DFT results

PBEsol+U+SOC gives BaMoBiO6 (P312) (on the lattice of BaMoSbO6) a density of states within about 0.2 eV of the Fermi energy of 0.303 states/eV per atom.

HSE12s gives Zn3CoN (P4/mmm) (+2% uniaxial strain along [001]) a net magnetic moment μ of 0.44 Bohr magnetons per atom.

HSE06 hybrid DFT predicts that Pb3Ge5 (Pmm2) has a computed band gap E_g of 0.00 eV.

rev-vdW-DF2 gives Sc2Zr2Cu (I4/mmm) a computed band gap E_g of 0.00 eV.